Hf6W6BiSb3 (R3) by PET-OMAD-S (machine-learned potential) => formation energy from the elements 0.08 eV/atom
ordered WSe$_{1.5}$S$_{0.5}$ (#8), isolated sheet, 1 layer by PET-OMat-S+D3(BJ) (machine-learned potential) => formation energy from the elements -0.55 eV/atom